{"formula": "AtCsO6Pt", "sg": "P312", "xc": "r2SCAN", "electron density of states mass [m_e]": 4.6, "effective density of conduction states at 300 K [per cm³]": 2.5e+20, "distance to the next conduction band [eV]": 1.58, "hole mass [m_e]": 4.6, "hole density of states mass [m_e]": 11, "effective density of valence states at 300 K [per cm³]": 9.4e+20}
{"formula": "RbCrSn2Cl8", "sg": "P-1", "xc": "r²SCAN+U+rVV10", "electron density of states mass [m_e]": 10, "effective density of conduction states at 300 K [per cm³]": 8.1e+20, "distance to the next conduction band of its spin [eV]": 0.10, "hole mass [m_e]": 2.6, "hole density of states mass [m_e]": 4.4, "effective density of valence states at 300 K [per cm³]": 2.3e+20}
{"formula": "Cs3HSe2O8", "sg": "C2/c", "xc": "r2SCAN", "electron density of states mass [m_e]": 0.57, "effective density of conduction states at 300 K [per cm³]": 1.1e+19, "distance to the next conduction band [eV]": 0.79, "hole mass [m_e]": 27, "hole density of states mass [m_e]": 21, "effective density of valence states at 300 K [per cm³]": 2.4e+21}
{"formula": "AsClSe", "sg": "P21/c", "xc": "r²SCAN+rVV10", "electron density of states mass [m_e]": 0.71, "effective density of conduction states at 300 K [per cm³]": 1.5e+19, "distance to the next conduction band [eV]": 0.12, "hole mass [m_e]": 1.0, "hole density of states mass [m_e]": 1.7, "effective density of valence states at 300 K [per cm³]": 5.6e+19}
{"formula": "Bi2Pb3S4Se2", "sg": "R-3m", "xc": "r²SCAN+rVV10", "electron density of states mass [m_e]": 0.24, "effective density of conduction states at 300 K [per cm³]": 2.9e+18, "distance to the next conduction band [eV]": 0.33, "hole mass [m_e]": 0.29, "hole density of states mass [m_e]": 0.28, "effective density of valence states at 300 K [per cm³]": 3.7e+18}
{"formula": "BeBr4KRb", "sg": "P21/m", "xc": "r²SCAN+rVV10", "electron density of states mass [m_e]": 0.35, "effective density of conduction states at 300 K [per cm³]": 5.3e+18, "distance to the next conduction band [eV]": 1.25, "hole mass [m_e]": 1.6, "hole density of states mass [m_e]": 5.9, "effective density of valence states at 300 K [per cm³]": 3.6e+20}
{"formula": "GeS5Y2", "sg": "P21/c", "xc": "r2SCAN", "electron density of states mass [m_e]": 1.3, "effective density of conduction states at 300 K [per cm³]": 3.7e+19, "distance to the next conduction band [eV]": 0.18, "hole mass [m_e]": 1.4, "hole density of states mass [m_e]": 2.3, "effective density of valence states at 300 K [per cm³]": 8.8e+19}
{"formula": "Bi3InNa4S8", "sg": "R-3m", "xc": "r2SCAN", "electron density of states mass [m_e]": 0.35, "effective density of conduction states at 300 K [per cm³]": 5.3e+18, "distance to the next conduction band [eV]": 0.44, "hole mass [m_e]": 1.9, "hole density of states mass [m_e]": 7.8, "effective density of valence states at 300 K [per cm³]": 5.5e+20}
{"formula": "C12H15NO6", "sg": "P21", "xc": "r²SCAN+rVV10", "electron density of states mass [m_e]": 20, "effective density of conduction states at 300 K [per cm³]": 2.2e+21, "distance to the next conduction band [eV]": 0.00, "hole mass [m_e]": 38, "hole density of states mass [m_e]": 18, "effective density of valence states at 300 K [per cm³]": 2e+21}
{"formula": "TlPuHF6", "sg": "P1", "xc": "r2SCAN", "electron density of states mass [m_e]": 29, "effective density of conduction states at 300 K [per cm³]": 3.9e+21, "distance to the next conduction band of its spin [eV]": 0.11, "distance to the conduction bottom of the other spin [eV]": 0.92, "hole mass [m_e]": 4.3, "hole density of states mass [m_e]": 3.9}
{"formula": "C12H8Cl4N2", "sg": "C2/c", "xc": "r²SCAN+rVV10", "electron density of states mass [m_e]": 8.2, "effective density of conduction states at 300 K [per cm³]": 5.9e+20, "distance to the next conduction band [eV]": 0.00, "hole mass [m_e]": 1.8, "hole density of states mass [m_e]": 3.4, "effective density of valence states at 300 K [per cm³]": 1.6e+20}
{"formula": "K2NpBr4Cl2", "sg": "C2/m", "xc": "r²SCAN+rVV10", "electron density of states mass [m_e]": 14, "effective density of conduction states at 300 K [per cm³]": 1.4e+21, "distance to the next conduction band of its spin [eV]": 0.01, "hole mass [m_e]": 19, "hole density of states mass [m_e]": 9.8, "effective density of valence states at 300 K [per cm³]": 7.7e+20}
{"formula": "Mg5Mo3O30Sr10W2", "sg": "C2/m", "xc": "r2SCAN", "electron density of states mass [m_e]": 1.7, "effective density of conduction states at 300 K [per cm³]": 5.6e+19, "distance to the next conduction band [eV]": 0.05, "hole mass [m_e]": 2.3, "hole density of states mass [m_e]": 7.5, "effective density of valence states at 300 K [per cm³]": 5.2e+20}
{"formula": "Cu3InTiTe4", "sg": "P21/m", "xc": "r²SCAN+rVV10", "electron density of states mass [m_e]": 0.89, "effective density of conduction states at 300 K [per cm³]": 2.1e+19, "distance to the next conduction band [eV]": 0.13, "hole mass [m_e]": 0.58, "hole density of states mass [m_e]": 1.1, "effective density of valence states at 300 K [per cm³]": 3e+19}
{"formula": "Cd2Pd3O8", "sg": "R-3m", "xc": "r2SCAN", "electron density of states mass [m_e]": 3.8, "effective density of conduction states at 300 K [per cm³]": 1.9e+20, "distance to the next conduction band [eV]": 0.27, "hole mass [m_e]": 3.0, "hole density of states mass [m_e]": 5.1, "effective density of valence states at 300 K [per cm³]": 2.9e+20}
{"formula": "CsRhS2", "sg": "R-3m", "xc": "r2SCAN", "electron density of states mass [m_e]": 1.7, "effective density of conduction states at 300 K [per cm³]": 5.5e+19, "distance to the next conduction band [eV]": 0.76, "hole mass [m_e]": 1.2, "hole density of states mass [m_e]": 4.7, "effective density of valence states at 300 K [per cm³]": 2.5e+20}
{"formula": "Cs2BaSrF6", "sg": "P21/c", "xc": "r2SCAN", "electron density of states mass [m_e]": 0.48, "effective density of conduction states at 300 K [per cm³]": 8.4e+18, "distance to the next conduction band [eV]": 1.24, "hole mass [m_e]": 3.7, "hole density of states mass [m_e]": 19, "effective density of valence states at 300 K [per cm³]": 2e+21}
{"formula": "La3AsS6", "sg": "Cmc21", "xc": "r²SCAN+rVV10", "electron density of states mass [m_e]": 3.0, "effective density of conduction states at 300 K [per cm³]": 1.3e+20, "distance to the next conduction band [eV]": 0.00, "hole mass [m_e]": 1.4, "hole density of states mass [m_e]": 2.5, "effective density of valence states at 300 K [per cm³]": 9.7e+19}
{"formula": "PbS", "sg": "P63/m", "xc": "r²SCAN+rVV10", "electron density of states mass [m_e]": 3.0, "effective density of conduction states at 300 K [per cm³]": 1.3e+20, "distance to the next conduction band [eV]": 0.37, "hole mass [m_e]": 0.74, "hole density of states mass [m_e]": 2.2, "effective density of valence states at 300 K [per cm³]": 8.1e+19, "measured": "PbS (halite, Fm-3m): hole mass 0.1 m_e (density-of-states)"}
{"formula": "Cl7CsPu2", "sg": "Cmmm", "xc": "r²SCAN+rVV10", "electron density of states mass [m_e]": 7.6, "effective density of conduction states at 300 K [per cm³]": 5.3e+20, "distance to the next conduction band of its spin [eV]": 0.03, "hole density of states mass [m_e]": 23, "effective density of valence states at 300 K [per cm³]": 2.9e+21, "distance to the next valence band of its spin [eV]": 0.00}
{"formula": "C6H16GaNO", "sg": "P21", "xc": "r²SCAN+rVV10", "electron density of states mass [m_e]": 2.0, "effective density of conduction states at 300 K [per cm³]": 7.2e+19, "distance to the next conduction band [eV]": 0.74, "hole mass [m_e]": 6.6, "hole density of states mass [m_e]": 8.9, "effective density of valence states at 300 K [per cm³]": 6.7e+20}
{"formula": "S5Sb3Tl", "sg": "P21/c", "xc": "r²SCAN+rVV10", "electron density of states mass [m_e]": 3.2, "effective density of conduction states at 300 K [per cm³]": 1.4e+20, "distance to the next conduction band [eV]": 0.00, "hole mass [m_e]": 1.6, "hole density of states mass [m_e]": 3.2, "effective density of valence states at 300 K [per cm³]": 1.4e+20}
{"formula": "Cs2IN3", "sg": "P4/mbm", "xc": "r²SCAN+rVV10", "electron density of states mass [m_e]": 0.67, "effective density of conduction states at 300 K [per cm³]": 1.4e+19, "distance to the next conduction band [eV]": 0.20, "hole mass [m_e]": 4.8, "hole density of states mass [m_e]": 8.8, "effective density of valence states at 300 K [per cm³]": 6.6e+20}
{"formula": "C10H4S4", "sg": "C2221", "xc": "r²SCAN+rVV10", "electron density of states mass [m_e]": 12, "effective density of conduction states at 300 K [per cm³]": 1e+21, "distance to the next conduction band [eV]": 0.00, "hole mass [m_e]": 4.7, "hole density of states mass [m_e]": 7.7, "effective density of valence states at 300 K [per cm³]": 5.4e+20}